Computed values

r2SCAN+rVV10 predicts that RbVSe2 (space group Fddd) has a phonon free energy F_ph(50 K) of 25 meV atom⁻¹, a phonon free energy F_ph(100 K) of 17 meV atom⁻¹, a phonon free energy F_ph(200 K) of -10 meV atom⁻¹, a phonon free energy F_ph(298 K) of -48 meV atom⁻¹, a phonon free energy F_ph(600 K) of -209 meV atom⁻¹ and a phonon free energy F_ph(1000 K) of -482 meV atom⁻¹. r2SCAN gives YbBaSi4N7 (space group No. 186) (temp. 600 K) an upper cut-off frequency enclosing 50% of the integrated spectral thermal conductivity κ(ω) of 67 cm⁻¹ and an upper cut-off frequency enclosing 90% of the integrated spectral thermal conductivity κ(ω) of 292 cm⁻¹. r2SCAN with spin–orbit coupling gives mobile electrons in Ba2Ta6O21Te2 (space group No. 12) a Seebeck coefficient α for a doping density of 1e+18/cm³ at 300 K of -563 μV K⁻¹, a Seebeck coefficient α for a doping density of 1e+19/cm³ at 300 K of -368 μV K⁻¹, a Seebeck coefficient α for a doping density of 1e+20/cm³ at 300 K of -203 μV K⁻¹ and a Seebeck coefficient α for a doping density of 1e+21/cm³ at 300 K of -89 μV K⁻¹. r2SCAN+rVV10 and r2SCAN predicts that Ag3TaSe3S (space group R3m) has a dominant Raman mode frequency of 236 cm⁻¹, a % of total integrated Raman intensity in the dominant peak of 25, a Raman efficiency of the strongest peak of 640 ×10⁻⁹ per cm per sr, a sum of the scattering efficiencies of all Raman lines of 2500 ×10⁻⁹ per cm per sr and an average electronic contribution to the dielectric constant of 5.05. r2SCAN with spin–orbit coupling gives mobile electrons in Ga2Se2S (space group No. 9) a Seebeck coefficient α for a doping density of 1e+18/cm³ at 900 K of -462 μV K⁻¹, a Seebeck coefficient α for a doping density of 1e+19/cm³ at 900 K of -270 μV K⁻¹ and a Seebeck coefficient α for a doping density of 1e+20/cm³ at 900 K of -124 μV K⁻¹. HSE06 with spin–orbit coupling predicts that mobile electrons in cadmium zinc oxide CdZnO2 (space group No. 33) has a Seebeck coefficient α for a doping density of 1e+18/cm³ at 300 K of -290 μV K⁻¹, a Seebeck coefficient α for a doping density of 1e+19/cm³ at 300 K of -120 μV K⁻¹ and a Seebeck coefficient α for a doping density of 1e+20/cm³ at 300 K of -32 μV K⁻¹. r2SCAN+rVV10 gives ZrTeSeS (space group No. 11) a Se rms displacement from equilibrium along a, ⟨u_a²⟩^(1/2), at 298 K of 0.082 Å, a square root of the b-axis mean-square displacement of Se at 298 K of 0.111 Å, a √⟨u_c²⟩ of Se at 298 K of 0.107 Å, a S rms displacement from equilibrium along a, ⟨u_a²⟩^(1/2), at 298 K of 0.090 Å, a square root of the b-axis mean-square displacement of S at 298 K of 0.084 Å and a √⟨u_c²⟩ of S at 298 K of 0.091 Å. r2SCAN with spin–orbit coupling predicts that mobile electrons in In2ZnSe3S (space group No. 1) has a peak thermoelectric power factor per relaxation time at 300 K of 1.6 ×10¹⁰ W/(m K² s), a peak thermoelectric power factor per relaxation time at 600 K of 4.3 ×10¹⁰ W/(m K² s) and a peak thermoelectric power factor per relaxation time at 900 K of 7.7 ×10¹⁰ W/(m K² s). r2SCAN+rVV10 predicts that the barium strontium telluride BaSr2Te3 (space group No. 164) has a high-frequency edge of the phonon DOS of 160 cm⁻¹, an ω_LO,max at Γ of 160 cm⁻¹, an average phonon wavenumber of 92 cm⁻¹, a Debye temperature from the mean phonon frequency of 177 K, a largest gap in the vibrational density of states (VDOS) of 0 cm⁻¹ and a ZPE of 17.2 meV atom⁻¹. r2SCAN and r2SCAN+rVV10 predicts that the zirconium tungsten molybdenum oxide ZrWMoO8 (space group No. 156) (remark: signs depend on the cell's orientation) has a linear electro-optic coefficient r22 of 0.69 pm/V, a linear electro-optic coefficient r51 of 0.66 pm/V, a linear electro-optic coefficient r13 of 0.23 pm/V and a linear electro-optic coefficient r33 of -0.22 pm/V. r2SCAN gives HfB2O5 (space group P21/c) (at 300 K) a lattice thermal conductivity along the a axis of 14 W/m-K, a b-direction phonon thermal conductivity k_ph of 12 W/m-K and a κ_L,c of 13 W/m-K. r2SCAN predicts that ZnGa2Se2S2 (space group C2) (at 300 K) has an upper cut-off frequency enclosing 50% of the integrated spectral thermal conductivity κ(ω) of 45 cm⁻¹ and an upper cut-off frequency enclosing 90% of the integrated spectral thermal conductivity κ(ω) of 78 cm⁻¹.